DFT results

Compound  Symmetry  System  experiment  Method  Remark  Result
Mg2YPd  Cmcm  (001) surface plane, 12.4 Å thick  -  r2SCAN  -  specific surface energy 1.0 J/m2
ScNbPd14  P4/mmm  Cd(Pd) (site 2 of 5), sublattice concentration 1/28  -  r2SCAN  -  lattice parameter along the a axis 5.586 Å; lattice constant c 7.857 Å; mean dopant-site bond length (CN = 12) 2.815 Å; relative variation of the volume per atom 0.678 %
Ga3P2As  C222  -  -  HSE06  -  calculated largest energy gap near the Fermi level 2.015 eV; calculated energy gap between occupied and unoccupied states 2.015 eV
Sb2SSeI2  Pm  2D slab, 1-layer  -  HSE06+D3(BJ)  doubtful  ionisation energy 6.2 eV
VPd4Cu3  Pmma  neutral V-on-Pd antisite (site 1 of 2), 32-atom cell  -  PBEsol  -  near-Fermi-level density of states (DOS, window half-width ≈ 0.4 eV) 0.819 states/eV per atom; spin polarization around the Fermi energy -1.28 %; total spin magnetic moment of the cell 0.534 μ_B; largest on-site spin moment 0.514 μ_B
NbWTe4  Cm  -  -  r²SCAN+D3(BJ)  -  formation energy from the elements -0.3 eV atom⁻¹
Y3AlC3  Pmma  Sn(Al), sublattice concentration 1/4  -  HSE06  -  ΔE_sub -0.1 eV
MgLaAgSi2  I-4m2  -  -  r²SCAN+SOC  -  formation energy from the elements -0.5 eV atom⁻¹
MoIr6Rh  P-6m2  -  -  MS-B86bl  -  near-Fermi-level density of states (DOS, window half-width ≈ 0.4 eV) 0.973 states/eV per atom
chalcopyrite CuAlTe2  -  -  -  PBEsol  -  cell volume per atom 27 Å³ per atom
CsHgBiF6  P312  F(i)⁰, 27-atom supercell  -  LDA  -  total spin magnetic moment of the cell 1 μ_B; largest on-site spin moment 0.198 μ_B
IrCo7  R-3m  (11-20) surface plane, 3.8 Å thick  -  PBEsol  -  specific surface energy 2.9 J/m2
Mo3Te4  R-3  -  band gap = 0 eV (hR15, a metal, no gap)  HSE06  -  calculated largest energy gap near the Fermi level 0.963 eV
Mg3S2Se  Immm  (100) surface plane, 5.6 Å thick  -  HSE06  -  calculated bandgap 1.4 eV
InAl2P2As  Cm  -  -  r2SCAN  doubtful  average electron effective mass 0.33 m₀
Cu8GaAl2  P-1  (100) surface plane, 10.6 Å thick  -  LDA  -  near-Fermi-level density of states (DOS, window half-width ≈ 0.2 eV) 0.332 states/eV per atom
TaSiC2  Cm  Ga substituting for Si (site 1 of 2), 1 in 12  -  OFR2  doubtful: it includes the strain energy of another functional's geometry  ΔE_sub 0.5 eV
GaAl5N6  Amm2  V(N)⁰ (site 5 of 6), 48-atom host supercell, chemical potentials taken from the elemental phases  -  HSE06  doubtful: it includes the strain energy of another functional's geometry  defect formation enthalpy ΔH_f 5.8 eV
RuPt6Pd  P4/mmm  -  -  r2SCAN  -  near-Fermi-level density of states (DOS, window half-width ≈ 0.4 eV) 1.363 states/eV per atom
Ag2CdAlTe4  C2  -  -  MACE-MPA-0 (machine-learned potential)  -  cell volume per atom 33 Å³ per atom
Pt3Ni5Ge5Si3  Cm  neutral Ni-on-Ge antisite (site 2 of 4), 32-atom cell  -  HSE06  doubtful: the average over energy may be far from the value at the Fermi level itself, and can even change the other way  near-Fermi-level density of states (DOS, window half-width ≈ 0.4 eV) 0.262 states/eV per atom
Pb2SnS3  Imm2  (010) surface plane, 8.8 Å thick  -  HSE06  -  specific surface energy 0.2 J/m2
SrYSe2F  P4/nmm  (100) surface, 8.1 Å film  -  optB88-vdW  -  calculated lowest direct band-gap energy E_dir 0.944 eV
KBO2  R-3c  neutral O vacancy (6-fold site), 48-atom cell  -  HSE06  -  mean outward displacement of first-shell atoms from the defect site -0.046 Å; largest host-atom relaxation distance 0.081 Å
In3Se  R-3m  (11-20) surface plane, 9.8 Å thick  -  vdW-DF3-opt1  -  near-Fermi-level density of states (DOS, window half-width ≈ 0.2 eV) 0.416 states/eV per atom
La4PdAg3  P4/mmm  (110) surface plane, 13.2 Å thick  -  v2-sregTM  -  calculated bandgap 0.0 eV
SrRhF6  R-3m  (11-20) surface, 10.8 Å film  -  HSE06  -  conduction band minimum below the vacuum level 7.9 eV
Mn2FePtPd8  Cm  -  -  PET-OMat-S (machine-learned potential)  -  cell volume per atom 15 Å³ per atom
TiSn3S3Se5  Pm  2D slab, 1-layer  -  r²SCAN+rVV10  -  calculated bandgap 0.4 eV
Mg7ScRh2Ag6  I4mm  -  -  LDA  -  formation energy from the elements -0.4 eV atom⁻¹
ScHf2TaC4  P2/m  Sc(Ta)⁰, 32-atom supercell  -  PBEsol  -  near-Fermi-level density of states (DOS, window half-width ≈ 0.4 eV) 0.218 states/eV per atom
YTi3Pd12  P4/mmm  V(Pd)⁰ (site 2 of 5), 32-atom host supercell, chemical potentials taken from the elemental phases  -  MACE-MPA-0 (machine-learned potential)  -  defect formation enthalpy ΔH_f 2.1 eV